Computed values

- CHNH2* → NH2* + CH* on D0₂₃ ZrAl3(110) (Al-terminated): rev-vdW-DF2 (remark: not checked against measurements) Δ_rE for separately adsorbed species -1.69 eV
- monoclinic Hf0.75Zr0.25O2, space group P21/c, doped with gadolinium (6.25% of cation sites) and containing 1.56% compensating oxygen vacancies, stress-free, one quasi-random Hf23Zr7Gd2O63 cell: r2SCAN (remark: not checked against measurements) energy above the polar orthorhombic phase (Pca2_1) -46.5 meV per formula unit
- diamond(111), with one H on each top C atom, after adsorbing 2.3 O per nm², removal of one surface atom as CO2(g), 0.88 nm² cell: HSE06//r2SCAN+rVV10 (remark: not checked against measurements; an upper bound) lowest-energy removal cost among the sites examined, any ligands taken off the surface 3.44 eV
- gas-phase protolysis Rh(EtCp)(cod) + HCOOH → Rh(HCOO)(cod) + EtCpH, EtCpH: 1-ethylcyclopentadiene, cod: 1,5-cyclooctadiene: transition-state theory with Eckart tunneling on PW6B95-D3(BJ)//ωB97X-D3(BJ) (remark: the same calculation in ωB97M-V missed its lab check on rates; part of the path wasn't followed, so the barrier may be higher) log10(k_∞/cm³ molecule⁻¹ s⁻¹) at 100 °C -29.4, log10(k_∞/cm³ molecule⁻¹ s⁻¹) at 200 °C -26.5, log10(k_∞/cm³ molecule⁻¹ s⁻¹) at 300 °C -24.5, log10(k_∞/cm³ molecule⁻¹ s⁻¹) at 400 °C -23.1
- zinc telluride ZnTe, H_i–Al_Zn pair, charge 0, C3v symmetry, atom: the defect's Al, with 1 H and 4 Te as neighbours: r2SCAN on-site force constant along the stiffest axis (all other atoms fixed) 11.1 eV/Å², second-largest eigenvalue of the single-atom Hessian (all other atoms frozen) 9.15 eV/Å², minimum principal value of the onsite force-constant tensor Φ_ii (all other atoms clamped) 9.14 eV/Å²
- reaction Sc(acac)3* → Sc(CH3C(O)CHC(CH2)O)(acac)2* + H* on Al/Sc-terminated Al3Sc(111) precovered with 6.9 H per nm², 2.03 nm² cell, acac: acetylacetonate: harmonic transition-state theory on r2SCAN+rVV10//rev-vdW-DF2 (remark: the same calculation in rev-vdW-DF2 missed its lab check on clean surfaces' barriers; the search may have missed a lower arrangement of the layer; may be too fast, as any rise to the separated fragments isn't counted) lg(k_fwd/s⁻¹) at 200 °C 2.3, lg(k_fwd/s⁻¹) at 300 °C 3.9, lg(k_fwd/s⁻¹) at 400 °C 5.0
- clean Si(001)-2×1, band of the antisymmetric Ge-H stretch of GeH2 bonded to Ge (mixed with the antisymmetric Ge-H stretch of GeH2 bonded to two Ge; one mode per cell) at the reacting site after the step Ge2H6(g) → Ge2H5* + H* (at the two atoms of one dimer (bare Ge and bare Ge)), 2.4 nm² cell: rev-vdW-DF2 (remark: the product may have lower forms) harmonic frequency 2051 cm⁻¹
- tetragonal SrTiO3, Pt_Ti center, net spin 0 μB at charge 0 and 1 μB at charge -1: HSE06 (remark: depends on the cell's size; may include a distortion of the host itself; such barriers missed their lab check, and real ones can be far lower) classical barrier for hole capture at charge state -1 (configuration-coordinate diagram) 0.66 eV
- bond cleavage in SiH3CH3* giving SiH2CH3* + H* on Si-terminated C54-TiSi2(111) after preadsorption of 5.9 I atoms nm⁻², 1.36 nm² cell: r2SCAN+rVV10//rev-vdW-DF2 (remark: the same calculation in rev-vdW-DF2 missed its lab check on clean surfaces' barriers; the layer has a lower arrangement that the search missed; the layer rearranges into a higher form than its reference, and a lower one may exist) forward barrier E_a,fwd, referenced to the adsorbed reactant 0.73 eV, energy of the activated complex relative to the reactant in the gas phase 0.44 eV
- free-standing wurtzite (P6_3mc) ZnO(0001) slab with 10 cation layers, 2×2 cell, with 2 × (OH⁻ added on the positive face and H⁺ added on the negative face) per 36 Å² cell: r2SCAN+rVV10 (remark: the same calculation in HSE06 missed its lab check; sensitive to the arrangement of H; the k-mesh can miss a band edge) ionization energy from the bulk VBM at the positive polar surface 4.55 eV, IP (bulk VBM, P⁻ surface) 4.61 eV
- hydroxylated α-quartz SiO2(10-10) with 7.6 vicinal silanols nm⁻², etch step (*O)3Si(OH) + HF(g) + H2O(g) → (*O)2SiF(OH) + *OH + H2O(g) (HF breaking the Si-O back bond, with H2O as the proton's relay), 1.31 nm² cell: transition-state theory on HSE06-D3(BJ)//r2SCAN+rVV10 with a ωB97M-V cluster correction (remark: r2SCAN+rVV10 missed its lab check on barriers; a higher saddle may lie on the way) common logarithm of the rate coefficient in s⁻¹ for crossing the barrier from the adsorbed state at 25 °C -21.9, common logarithm of the rate coefficient in s⁻¹ for crossing the barrier from the adsorbed state at 250 °C -7.3, common logarithm of the rate coefficient in s⁻¹ for crossing the barrier from the adsorbed state at 600 °C 0.5
- loss of H⁺ and H2O from [Ce(C4H4O6)(H2O)6]²⁺ to give [Ce(C4H4O6)(OH)(H2O)4]⁺ in aqueous solution, ligand, in any protonation state: L-tartrate: r2SCAN-D4/SMD//B3LYP-D4 with 12 explicit outer waters (remark: the same calculation in ωB97M-V/SMD missed its lab check; the method's mean absolute error on like measurements is 2.6 log units) acid ionization constant (pK_a) at 25 °C -0.1
- reaction Cu(dmap)2* → Cu(dmap)* + dmap* on Al/Cu-terminated η2-CuAl(001) (axes b < c < a), dmap: 1-dimethylamino-2-propoxide: harmonic transition-state theory on r2SCAN+rVV10//rev-vdW-DF2 (remark: the same calculation in rev-vdW-DF2 missed its lab check on barriers; the saddle has no imaginary mode on a rigid slab; it probably has a faster way to split) lg(k_fwd/s⁻¹) at 200 °C 6.3, lg(k_fwd/s⁻¹) at 300 °C 7.7, lg(k_fwd/s⁻¹) at 400 °C 8.7, log10 of the reverse reaction rate per site in s⁻¹ at unit coverages and 300 °C 2.5, log10 of the reactive sticking probability at 300 °C 0.0
- Ti substituted at the Ni position in non-crystalline Ni60Nb40, mean over sites: PBEsol on r2SCAN geometries (remark: not checked against measurements; a learned potential made the glass; only 2 sites gave a value) site-substitution energy against elemental bulk Ti and Ni 0.52 eV
- third transition state in the aqueous cleavage of the Si-O bond of SiF3-OH by water (helped by H3PO4), 3 further explicit waters, etchant at 1 mol/L, associative path; at this point: H transfer: B3LYP-D4/C-PCM (remark: a structure keeps a stray imaginary mode) silicon–oxygen separation along the bond to the leaving group 1.718 Å, abs(ν_imag) 233 cm⁻¹
- amorphous GeO2, one NH3 molecule, at one cell's bottleneck, in a ring of 11 Ge and 11 O atoms, centred 1.67 Å from the nearest atom of the undisturbed glass, closest contact H to O 2.16 Å: PBE0-D3(BJ) on r2SCAN+rVV10 geometries (remark: not checked against measurements; a learned potential made the glass; a lower path may be missing) percolation barrier for permeation through the glass, measured from the free gas 0.12 eV, diffusion activation energy E_D (maximum along the most favourable pathway through the glass, measured from the most stable site) 1.36 eV
- *RhCl(CO)2 + *B → *Rh(CO)2 + *BCl on Rh(100): r2SCAN+rVV10//rev-vdW-DF2 (remark: this method puts whole depositions too far uphill) Δ_rE for separately adsorbed species 0.39 eV
- insertion SiBr4(g) + GeH2(g) → GeH2BrSiBr3(g): transition-state theory with Eckart tunneling on PW6B95-D3(BJ)//ωB97X-D3(BJ) (remark: the same calculation in ωB97M-V missed its lab check on rates; overstated, as the saddle lies below the reactants; may be far slower at low pressure) log10(k_∞/cm³ molecule⁻¹ s⁻¹) at 100 °C -12.5, log10(k_∞/cm³ molecule⁻¹ s⁻¹) at 200 °C -12.7, log10(k_∞/cm³ molecule⁻¹ s⁻¹) at 300 °C -12.9, log10(k_∞/cm³ molecule⁻¹ s⁻¹) at 400 °C -12.9
- anion-substituted WZ GaN ([As] = 4.17% of anions), stress-free, Ga48N46As2 cell, lowest unconstrained path found for polarization reversal in 48 formula units: PBEsol (remark: not checked against measurements) ΔE_sw (switching barrier) 110.4 meV per formula unit
- hafnon (HfSiO4), Ti_Hf–Al_Si pair, in its lowest form at each charge: r2SCAN (remark: not checked against measurements) lowest diagonal component of the elastic dipole tensor in its principal axes, for charge state -1 and a Fermi level at the valence band edge (positive if it swells the crystal) -4.3 eV, intermediate principal value of the force dipole tensor (elastic dipole, positive for dilation of the crystal) in the -1 charge state, E_F at the valence band top -3.8 eV, largest principal value of the elastic dipole tensor in charge state -1 with the Fermi level at the VBM (positive for lattice expansion) 5.8 eV
- aluminum nitride AlN, Ti_Al–Ge_Al pair, charge -1, spin 1/2, about Cs symmetry, nucleus: Ti with 4 N at 1.88 to 2.20 Å and 1 Ge at 2.62 Å, part of the defect and with the most spin: HSE06 (remark: not checked against measurements) e²qQ/h of ⁴⁷Ti -19.0 MHz, EFG asymmetry parameter η 0.20
- amorphous In-Ga-Zn oxide (In:Ga:Zn = 3:1:2), O atom (bonded to 3 In and 1 Zn; 3.99 Å from the defect) at interstitial H (charge -1; as H on metal; nearest metals In at 1.8 Å, Zn at 2.0 Å, Ga at 2.7 Å, In at 2.8 Å and Zn at 2.9 Å): r2SCAN (remark: such values missed their lab check; a learned potential made the glass; usually not the lowest form at this charge; includes a lasting rearrangement of the glass) ¹⁷O quadrupolar coupling constant C_Q -1.67 MHz, EFG asymmetry parameter η 0.88
- Al3Ta(110) surface reaction TaI2* → TaI* + I* (Al-terminated slab, 17.2 at./nm² of preadsorbed Al), 1.4 nm² cell: r2SCAN+rVV10//rev-vdW-DF2 (remark: the same calculation in rev-vdW-DF2 missed its lab check on clean surfaces' barriers; the surface itself rearranges; an adsorbed state may be short-lived; the products may have a lower form, or attract; the top lies below the separated reactants or products) reverse reaction barrier with respect to separately adsorbed products -0.17 eV
- C-type Y2O3, Co_Y center, on the Y site with 6 O neighbours at a mean 2.28 Å, net spin 6 μB at charge +2 and 5 μB at charge +1, in a metastable form at charge +1: HSE06 (remark: the same atoms are lower as another defect; the spin is unsure; a lower electronic state was found; such energies were too low in their lab check) vertical PL energy, conduction band electron captured by the defect at q = +2 3.79 eV
- IrCl3 + Al(C2H5)3 → Ir(C2H5)Cl2 + Al(C2H5)2Cl (gas-phase ligand exchange): ωB97X-D3(BJ) R_Ir–Cl (reacting bond in reactant 1) 2.18 Å, BO_Mayer(Ir–Cl) of the reacting bond in reactant 1 1.14, Hirshfeld partial charge on the Ir atom of the first reactant 0.28 e, length of the aluminum–carbon bond that reacts in the second reactant 1.96 Å, Al-C Mayer BO (reacting bond, reactant 2) 1.03, net atomic charge of Al in the second reactant from Hirshfeld analysis 0.57 e
- O-site vacancy in 1:2 Sn:Zn amorphous oxide (cation atomic ratio), Fermi level at the conduction band minimum, against ½O2: HISS (remark: a learned potential made the glass; not checked against measurements) standard deviation of the formation energy over sites, charge state +2 0.94 eV
- transition state 4 for H3PO4-mediated Si-O bond scission in SiF3-OSi(OH)3, a cluster model of SiO2, in aqueous solution, 2 further explicit waters, etchant at 1 mol/L, associative path; at this point: Si-O breaks: ωB97M-V/SMD//B3LYP-D4 (remark: the vibrations don't confirm a saddle) Wiberg bond index of the Si–O bond to the leaving group 0.11, IAO net charge q(Si) of the central atom 2.00 e, intrinsic atomic orbital (IAO) charge of the departing oxygen -0.87 e
- alpha-Al2O3, Hf_Al–Cl_O pair, in its lowest form at each charge: HSE06 (remark: the supercell may bias an open shell's anisotropy; not checked against measurements) formation energy shift per percent of tensile biaxial (001) strain, q = +1, at E_F = E_V -524 meV/%, strain derivative of the defect formation energy for uniaxial stress along [100] (tensile strain positive), charge state +1, E_F at the VBM, minimum over defect orientations -210 meV/%, strain coefficient of the formation energy (tension positive) for uniaxial loading along [100] with free lateral relaxation, most positive over orientations, charge +1, Fermi level at E_V -162 meV/%
- InGaZnO4 (amorphous, quench rate = 3 K/ps), Ga atom (bonded to 5 O; 3.23 Å from the defect) at interstitial H (charge -1; as a hydroxyl; nearest metals Ga at 2.4 Å, Ga at 2.4 Å, Zn at 2.6 Å, Ga at 3.2 Å and Ga at 3.3 Å): LAK on r2SCAN geometries (remark: such values missed their lab check; a learned potential made the glass; it may ionize in a larger cell; metals trap two of the electrons, and in HSE06 such forms are almost never as stable as charge +1; the sign means little, as η is near 1) ⁷¹Ga quadrupole coupling C_Q (eQV_zz/h) -15.4 MHz
- 4H-SiC, Rh_i center, 4H polytype, charge +1, spin 1, about C3v symmetry, nucleus: Si with 4 C at 1.88 to 1.89 Å, 3.78 Å from the atom with the most spin, mean of 3 alike: PBEsol on HSE06 geometries (remark: the ground state is unsure) local spin population from Voronoi analysis 0.022 electrons
- O vacancy near the interface of SiO2 on Si0.25Ge0.75(001) at its own lattice constant, 0.1 Å into the Si0.25Ge0.75 from interface 1, total charge 0, reaction: Si-Si + HF → Si-F + H-Si: HISS (remark: one path at one site in one model; an end point may not be fully relaxed; not checked against measurements) relative energy of the initial state (zero: separated neutral site and HF gas molecule) -0.02 eV, transition-state energy relative to the isolated neutral site and gas-phase HF 2.01 eV, E_FS relative to neutral site + HF(g) -0.02 eV
- W in Im-3m, adsorbed atomic Cl on the (110) surface, unreconstructed, with the step along [1-11], on the vicinal (5 4 -1) surface with terraces 11.6 Å wide, one Cl per 8.2 Å of step, with Cl in the terrace's middle, bonded to 2 W of the terrace: PBEsol height h above the ideal (unrelaxed) terrace 2.03 Å, minimum Cl-W distance 2.46 Å